First-principles data

C2/m AlNbO4(001) on Pnnm OsAs2(010) / r2SCAN+rVV10 / work of separation 0.367 J/m² / shortest distance across 3.05 Å / interface dipole 0.0464 eV
MgF₂(100)/BeO₂H₂(001) / r2SCAN+rVV10 with HSE06 band edges / valence offset (film less substrate) -2.26 eV / conduction offset (film less substrate) -0.227 eV
double-layer ZrTe₃ / r2SCAN+rVV10 (remark: this method failed a lab check: work of separation) / work of separation 0.376 J/m²
RbO(011) with a Lu₂Si₂O₇(110) overlayer / r2SCAN+rVV10 / work of separation 0.590 J/m² / shortest distance across 2.05 Å / interface dipole 2.72 eV
P63mc AlN(11-20) on Pna21 ZnGeN2(010) / r2SCAN+rVV10 / work of separation 4.50 J/m² / shortest distance across 1.86 Å / interface dipole -0.793 eV
Fm-3m NaBr(100) on C2/m BaBiO3(010), fit 3 / r2SCAN+rVV10 with HSE06 band edges / valence offset (film less substrate) -1.63 eV / conduction offset (film less substrate) 3.12 eV
cubic HfO₂(111) with an YCu₅(101̄0) overlayer / r2SCAN+rVV10 / shortest distance across 2.06 Å / interface dipole 0.0128 eV
InP/ZnTe on InAs0.3125P0.6875(110) / HSE06 with spin–orbit coupling / hole barrier from the first layer into the second -0.439 eV / calculated first layer's gap 1.23 eV / calculated second layer's gap 2.01 eV
P4/nmm LaOF(101) on R3m InSe(0001) / r2SCAN+rVV10 with HSE06 band edges / valence offset (film less substrate) -0.965 eV / conduction offset (film less substrate) 4.31 eV
Ni₃P(100) on a SrTiO₃(100) substrate / r2SCAN+rVV10 with HSE06 band edges (remark: this method failed a lab check: a barrier's change between two metals on one substrate) / electron barrier 0.436 eV / hole barrier 2.90 eV
HfTaNi2Al2 (Cmc21) / r2SCAN / calculated band gap 0.00 eV
NaI(110) with a PdSi(101) overlayer, fit 2 / r2SCAN+rVV10 / shortest distance across 2.85 Å / interface dipole 1.05 eV
CaWO₄(101) with an Al(111) overlayer / r2SCAN+rVV10 / shortest distance across 1.91 Å / interface dipole 1.73 eV
Hf5Si3N (P63/mcm) / PBEsol / volume 15.9 Å³ per atom
Pt(110) on a Si₂CN₄(100) substrate, fit 2 / r2SCAN+rVV10 with HSE06 band edges (remark: this method failed a lab check: a barrier's change between two metals on one substrate) / electron barrier 3.66 eV / hole barrier 2.11 eV
Rb₂PtC₂(101̄0) with an In(110) overlayer / r2SCAN+rVV10 / shortest distance across 2.72 Å / interface dipole 2.44 eV
CaCN₂(112̄0) with a NdMg₂(111) overlayer / r2SCAN+rVV10 / shortest distance across 2.60 Å / interface dipole 1.35 eV
Ti₃P (No. 62), (201) facet / PBEsol / surface energy 2.27 J/m²
In0.5625Ga0.4375As0.875P0.125/In0.5625Al0.4375P on InP(001) / HSE06 with spin–orbit coupling / hole barrier from the first layer into the second 0.481 eV / calculated first layer's gap 0.707 eV
P63mc AlN(10-10) on R-3c InF3(10-14) / r2SCAN+rVV10 / work of separation 2.93 J/m² / shortest distance across 1.70 Å / interface dipole -3.01 eV
manganese monoboride (MnB) (No. 63) / r2SCAN / formation energy -0.46 eV per atom [experimental value: MnB (Pnma): formation enthalpy = -75.3 kJ/mol (298 K)]
hexagonal GaN(112̄0)/4H SiC(112̄0), fit 2 / r2SCAN+rVV10 with HSE06 band edges / valence offset (film less substrate) -1.01 eV / conduction offset (film less substrate) -0.953 eV
CsY3ThNi3C9 (Pmn21) / r2SCAN / bulk modulus 92 GPa
ZnTe(111)B with a BaF₂(111) overlayer, fit 2 / r2SCAN+rVV10 / shortest distance across 1.95 Å